DFT-r2SCAN predicts that tetragonal Pd₃Mg intermetallic [I4/mmm] (at the lattice parameters of Pd₃Tl) has a mean distance to the nearest neighbour of 2.824 Å and a mean distance from the Mg site to its 12 nearest neighbours of 2.862 Å.